ilmenite NaBiO3 [R-3]
functional: r2SCAN+rVV10
shear modulus G: 33 GPa
Young's modulus: 87 GPa

La5Pt2As [I4/mcm]
functional: DFT-PBE
atomic volume: 28.3 A^3/atom

Cs3InSn4 [Pmn21]
functional: DFT-r2SCAN
energy relative to the most stable decomposition products: 38 meV atom⁻¹

NaAgS [F-43m]
functional: r2SCAN+rVV10
mass density: 4.47 g/cc
energy relative to the most stable decomposition products: 61 meV atom⁻¹
cohesive energy (E_coh): 3.13 eV per atom

KAgV2O6 [C2]
functional: r2SCAN+U
formation energy: -2.06 eV per atom

TlAgSe [Pnma]
functional: DFT-r2SCAN
mass density: 8.74 g/cc
energy relative to the most stable decomposition products: -11 meV atom⁻¹
cohesive energy (E_coh): 2.81 eV per atom
measured: density = 8.93 g/cm³ (TiNiSi type, X-ray diffraction)

Rb2VCl4 [I4/mmm]
functional: r2SCAN+rVV10
formation energy: -2.10 eV per atom

AgY2MnO6 [P21/c]
functional: DFT-PBE
atomic volume: 12.0 A^3/atom

NaSbF6 (sodium hexafluoroantimonate) [Fm-3m]
functional: DFT-HSE06
theoretical E_gap: 7.78 eV

CsCuF3 [P4/mbm]
functional: r2SCAN+rVV10
magnetic moment: 0.00 Bohr magnetons per atom

spinel Lu2MnS4
functional: DFT-r2SCAN
theoretical min. direct gap: 1.94 eV

Ti3Sb2Te [P63/mmc]
functional: DFT-r2SCAN
mass density: 6.37 g/cc
energy relative to the most stable decomposition products: 33 meV atom⁻¹
cohesive energy (E_coh): 4.19 eV per atom
DOS at E_F: 0.67 per eV per atom

HgPtF6 [R-3]
functional: an optimally tuned hybrid with spin-orbit coupling
theoretical E_gap: 5.48 eV

NdSn2Sb2 [P4/nmm]
functional: r2SCAN+rVV10
formation energy: -0.46 eV per atom

Fe4BeP [P-3m1]
functional: DFT-r2SCAN
atomic volume: 10.9 A^3/atom

Li2AuB2 [P-6m2]
functional: DFT-r2SCAN
formation energy: -0.26 eV per atom